Computed values

When a-Al0.53Si0.34Y0.13O1.67 is calculated with r2SCAN+rVV10 (remark: a learned potential made the glass), the harmonic heat capacity (500 K) is 0.878 J/(g K) and the harmonic heat capacity (600 K) is 0.927 J/(g K).
We ran r2SCAN+rVV10 on a-Si–N (64 at.% Si and 36 at.% N, ρ = 2.818 g/cm³) (remark: a learned potential made the glass) and found that its harmonic heat capacity (100 K) is 0.213 J/(g K), its harmonic heat capacity (150 K) is 0.373 J/(g K), its harmonic heat capacity (200 K) is 0.508 J/(g K), its harmonic heat capacity (250 K) is 0.617 J/(g K), its harmonic heat capacity (300 K) is 0.703 J/(g K) and its harmonic heat capacity (400 K) is 0.824 J/(g K).
When a-B0.36Ge0.34Si0.3O1.82 is calculated with r2SCAN+rVV10 (remark: a learned potential made the glass), the harmonic heat capacity (500 K) is 0.829 J/(g K) and the harmonic heat capacity (600 K) is 0.883 J/(g K).
We ran r2SCAN+rVV10 on a-SiMgBOxNy (Si:Mg:B = 59:27:14, O:N = 46:54) (remark: a learned potential made the glass) and found that its harmonic heat capacity (100 K) is 0.227 J/(g K), its harmonic heat capacity (150 K) is 0.393 J/(g K), its harmonic heat capacity (200 K) is 0.540 J/(g K), its harmonic heat capacity (250 K) is 0.664 J/(g K), its harmonic heat capacity (300 K) is 0.768 J/(g K) and its harmonic heat capacity (400 K) is 0.922 J/(g K).
We ran r2SCAN+rVV10 on a-Ta0.56Sc0.44O2.06 (remark: a learned potential made the glass) and found that its harmonic heat capacity (500 K) is 0.437 J/(g K) and its harmonic heat capacity (600 K) is 0.453 J/(g K).
When amorphous Si61La39 oxide is calculated with r2SCAN+rVV10 (remark: a learned potential made the glass), the harmonic heat capacity (100 K) is 0.205 J/(g K), the harmonic heat capacity (150 K) is 0.297 J/(g K), the harmonic heat capacity (200 K) is 0.369 J/(g K), the harmonic heat capacity (250 K) is 0.427 J/(g K), the harmonic heat capacity (300 K) is 0.473 J/(g K) and the harmonic heat capacity (400 K) is 0.540 J/(g K).
We ran DFT (r2SCAN) on Cu0.64La0.23Mg0.13 metallic glass (remark: a learned potential made the glass) and found that its harmonic heat capacity (100 K) is 0.241 J/(g K), its harmonic heat capacity (150 K) is 0.283 J/(g K), its harmonic heat capacity (200 K) is 0.301 J/(g K), its harmonic heat capacity (250 K) is 0.311 J/(g K), its harmonic heat capacity (300 K) is 0.316 J/(g K) and its harmonic heat capacity (400 K) is 0.322 J/(g K).
We ran r2SCAN+rVV10 on a-Si–C–N (36 at.% Si, 40 at.% C and 24 at.% N, ρ = 2.122 g/cm³) (remark: a learned potential made the glass) and found that its harmonic heat capacity (500 K) is 1.06 J/(g K) and its harmonic heat capacity (600 K) is 1.13 J/(g K).
We ran r2SCAN+rVV10 on a-SiAlOxNy (Si:Al = 85:15, O:N = 50:50) (remark: a learned potential made the glass) and found that its harmonic heat capacity (500 K) is 0.968 J/(g K) and its harmonic heat capacity (600 K) is 1.04 J/(g K).
When a-Ta0.8Hf0.14Al0.06O2.37 is calculated with r2SCAN+rVV10 (remark: a learned potential made the glass), the harmonic heat capacity (100 K) is 0.129 J/(g K), the harmonic heat capacity (150 K) is 0.187 J/(g K), the harmonic heat capacity (200 K) is 0.233 J/(g K), the harmonic heat capacity (250 K) is 0.269 J/(g K), the harmonic heat capacity (300 K) is 0.295 J/(g K) and the harmonic heat capacity (400 K) is 0.331 J/(g K).
When a-In0.08Ga0.05Te0.87 is calculated with r2SCAN+rVV10 (remark: a learned potential made the glass), the harmonic heat capacity (500 K) is 0.200 J/(g K) and the harmonic heat capacity (600 K) is 0.200 J/(g K).
We ran r2SCAN+rVV10 on a-Zr0.5Ti0.39Nb0.11O2.055 (remark: a learned potential made the glass) and found that its harmonic heat capacity (100 K) is 0.194 J/(g K), its harmonic heat capacity (150 K) is 0.312 J/(g K), its harmonic heat capacity (200 K) is 0.405 J/(g K), its harmonic heat capacity (250 K) is 0.474 J/(g K), its harmonic heat capacity (300 K) is 0.525 J/(g K) and its harmonic heat capacity (400 K) is 0.590 J/(g K).
We ran r2SCAN+rVV10 on amorphous Hf59Ta41 oxide (remark: a learned potential made the glass) and found that its harmonic heat capacity (500 K) is 0.330 J/(g K) and its harmonic heat capacity (600 K) is 0.341 J/(g K).
When amorphous Hf74Y15Si11 oxynitride with 20% N is calculated with r2SCAN+rVV10 (remark: a learned potential made the glass), the harmonic heat capacity (500 K) is 0.344 J/(g K) and the harmonic heat capacity (600 K) is 0.357 J/(g K).
We ran r2SCAN+rVV10 on a-As0.13Se0.58S0.29 (remark: a learned potential made the glass) and found that its harmonic heat capacity (100 K) is 0.252 J/(g K), its harmonic heat capacity (150 K) is 0.304 J/(g K), its harmonic heat capacity (200 K) is 0.332 J/(g K), its harmonic heat capacity (250 K) is 0.348 J/(g K), its harmonic heat capacity (300 K) is 0.358 J/(g K) and its harmonic heat capacity (400 K) is 0.369 J/(g K).
We ran r2SCAN+rVV10 on a-Si–C–N–H (65 at.% Si, 6 at.% C, 7 at.% N and 22 at.% H, ρ = 2.010 g/cm³) (remark: a learned potential made the glass; the alloy has partly unmixed) and found that its harmonic heat capacity (100 K) is 0.320 J/(g K), its harmonic heat capacity (150 K) is 0.497 J/(g K), its harmonic heat capacity (200 K) is 0.635 J/(g K), its harmonic heat capacity (250 K) is 0.737 J/(g K), its harmonic heat capacity (300 K) is 0.814 J/(g K) and its harmonic heat capacity (400 K) is 0.918 J/(g K).
When a-Zn0.54In0.31Al0.15O1.23 is calculated with r2SCAN+rVV10 (remark: a learned potential made the glass), the harmonic heat capacity (500 K) is 0.531 J/(g K) and the harmonic heat capacity (600 K) is 0.547 J/(g K).
We ran r2SCAN+rVV10 on a-Ge0.3As0.12Sb0.13Te0.45 (remark: a learned potential made the glass) and found that its harmonic heat capacity (100 K) is 0.186 J/(g K), its harmonic heat capacity (150 K) is 0.212 J/(g K), its harmonic heat capacity (200 K) is 0.223 J/(g K), its harmonic heat capacity (250 K) is 0.229 J/(g K), its harmonic heat capacity (300 K) is 0.232 J/(g K) and its harmonic heat capacity (400 K) is 0.235 J/(g K).
When a-Zn0.63Sn0.22In0.15O1.29 is calculated with r2SCAN+rVV10 (remark: a learned potential made the glass), the harmonic heat capacity (100 K) is 0.199 J/(g K), the harmonic heat capacity (150 K) is 0.286 J/(g K), the harmonic heat capacity (200 K) is 0.351 J/(g K), the harmonic heat capacity (250 K) is 0.398 J/(g K), the harmonic heat capacity (300 K) is 0.432 J/(g K) and the harmonic heat capacity (400 K) is 0.473 J/(g K).
When a-In0.84Si0.1Sn0.06O1.58 is calculated with r2SCAN+rVV10 (remark: a learned potential made the glass), the harmonic heat capacity (100 K) is 0.170 J/(g K), the harmonic heat capacity (150 K) is 0.245 J/(g K), the harmonic heat capacity (200 K) is 0.303 J/(g K), the harmonic heat capacity (250 K) is 0.345 J/(g K), the harmonic heat capacity (300 K) is 0.376 J/(g K) and the harmonic heat capacity (400 K) is 0.416 J/(g K).
When amorphous C70Si30 at 2.154 g/cm³ is calculated with r2SCAN+rVV10 (remark: a learned potential made the glass), the harmonic heat capacity (500 K) is 1.08 J/(g K) and the harmonic heat capacity (600 K) is 1.17 J/(g K).
When a-Si0.5B0.3K0.2O1.55 is calculated with r2SCAN+rVV10 (remark: a learned potential made the glass), the harmonic heat capacity (100 K) is 0.322 J/(g K), the harmonic heat capacity (150 K) is 0.461 J/(g K), the harmonic heat capacity (200 K) is 0.577 J/(g K), the harmonic heat capacity (250 K) is 0.677 J/(g K), the harmonic heat capacity (300 K) is 0.762 J/(g K) and the harmonic heat capacity (400 K) is 0.896 J/(g K).
We ran r2SCAN+rVV10 on a-Ta0.84Hf0.16O2.42 (remark: a learned potential made the glass) and found that its harmonic heat capacity (100 K) is 0.125 J/(g K), its harmonic heat capacity (150 K) is 0.183 J/(g K), its harmonic heat capacity (200 K) is 0.228 J/(g K), its harmonic heat capacity (250 K) is 0.262 J/(g K), its harmonic heat capacity (300 K) is 0.288 J/(g K) and its harmonic heat capacity (400 K) is 0.322 J/(g K).
When amorphous Ni50W28B22 is calculated with DFT (r2SCAN) (remark: a learned potential made the glass), the harmonic heat capacity (500 K) is 0.283 J/(g K) and the harmonic heat capacity (600 K) is 0.287 J/(g K).
When amorphous Al51Ca49 oxide is calculated with r2SCAN+rVV10 (remark: a learned potential made the glass), the harmonic heat capacity (100 K) is 0.288 J/(g K), the harmonic heat capacity (150 K) is 0.453 J/(g K), the harmonic heat capacity (200 K) is 0.582 J/(g K), the harmonic heat capacity (250 K) is 0.681 J/(g K), the harmonic heat capacity (300 K) is 0.756 J/(g K) and the harmonic heat capacity (400 K) is 0.856 J/(g K).
When IGTO glass (Sn:In:Ga = 38:35:27) is calculated with r2SCAN+rVV10 (remark: a learned potential made the glass), the harmonic heat capacity (500 K) is 0.458 J/(g K) and the harmonic heat capacity (600 K) is 0.473 J/(g K).
We ran r2SCAN+rVV10 on a-Ti0.81Hf0.11Bi0.08O1.96 (remark: a learned potential made the glass) and found that its harmonic heat capacity (100 K) is 0.192 J/(g K), its harmonic heat capacity (150 K) is 0.305 J/(g K), its harmonic heat capacity (200 K) is 0.395 J/(g K), its harmonic heat capacity (250 K) is 0.463 J/(g K), its harmonic heat capacity (300 K) is 0.513 J/(g K) and its harmonic heat capacity (400 K) is 0.577 J/(g K).
When amorphous Ga32Si28W20Zn20 oxide is calculated with r2SCAN+rVV10 (remark: a learned potential made the glass), the harmonic heat capacity (100 K) is 0.199 J/(g K), the harmonic heat capacity (150 K) is 0.287 J/(g K), the harmonic heat capacity (200 K) is 0.355 J/(g K), the harmonic heat capacity (250 K) is 0.409 J/(g K), the harmonic heat capacity (300 K) is 0.452 J/(g K) and the harmonic heat capacity (400 K) is 0.512 J/(g K).
We ran DFT (r2SCAN) on a-Ni0.55Zr0.26W0.09N0.1 (remark: a learned potential made the glass) and found that its harmonic heat capacity (100 K) is 0.193 J/(g K), its harmonic heat capacity (150 K) is 0.250 J/(g K), its harmonic heat capacity (200 K) is 0.280 J/(g K), its harmonic heat capacity (250 K) is 0.297 J/(g K), its harmonic heat capacity (300 K) is 0.308 J/(g K) and its harmonic heat capacity (400 K) is 0.320 J/(g K).
We ran r2SCAN+rVV10 on a-Si0.58Mg0.42O1.58 (remark: a learned potential made the glass) and found that its harmonic heat capacity (100 K) is 0.273 J/(g K), its harmonic heat capacity (150 K) is 0.445 J/(g K), its harmonic heat capacity (200 K) is 0.588 J/(g K), its harmonic heat capacity (250 K) is 0.702 J/(g K), its harmonic heat capacity (300 K) is 0.793 J/(g K) and its harmonic heat capacity (400 K) is 0.927 J/(g K).
We ran r2SCAN+rVV10 on a-Si0.94P0.06O2.03 (remark: a learned potential made the glass) and found that its harmonic heat capacity (100 K) is 0.259 J/(g K), its harmonic heat capacity (150 K) is 0.407 J/(g K), its harmonic heat capacity (200 K) is 0.533 J/(g K), its harmonic heat capacity (250 K) is 0.640 J/(g K), its harmonic heat capacity (300 K) is 0.731 J/(g K) and its harmonic heat capacity (400 K) is 0.871 J/(g K).
We ran r2SCAN+rVV10 on amorphous Hf37La31Al25Si7 oxide (remark: a learned potential made the glass) and found that its harmonic heat capacity (500 K) is 0.413 J/(g K) and its harmonic heat capacity (600 K) is 0.427 J/(g K).